Simulation summary

GGA-PBE predicts that Sr2HfZrO6 (space group I4/m) has a conduction-band effective mass of 0.67 m_0. optB86b-vdW gives BiSbSTe2 (space group R3m) a conduction-band effective mass of 0.22 m_0. GGA-PBEsol predicts that K4ICl3 (space group Pm-3m) has a conduction-band effective mass of 0.41 m_0. DFT-LDA predicts that a two-dimensional structure of Hg3B2O6 (space group R-3c) (1L) has a conduction-band effective mass of 0.61 m_0.